DFT results

Task: estimate the ωB97X-D3(BJ) result for the pre-reactive complex for the protonolysis reaction RhF6 + H2O2 → Rh(OOH)F5 + HF in the gas phase (quartet state).
Answer: H-F bond distance (bond that forms during the reaction) 1.28 Å and bond order (Mayer) of the H–F bond formed on going from reactants to products 0.32

Q: What does ωB97X-D3(BJ) give for the transition state for conversion of RuF5 and HI into RuF4I and HF by homogeneous vapor-phase protonolysis (quartet path)?
A: The bond-forming H···F distance is 1.40 Å and the Mayer bond order (MBO) of the H–F bond being formed is 0.21.

Q: What does ωB97X-D3(BJ) give for the pre-reactive complex for the protonolysis reaction TiHF3 + H2 → TiH2F2 + HF in the gas phase (S = 0)?
A: The H-F bond distance (bond that forms during the reaction) is 2.68 Å and the bond order (Mayer) of the H–F bond formed on going from reactants to products is 0.00.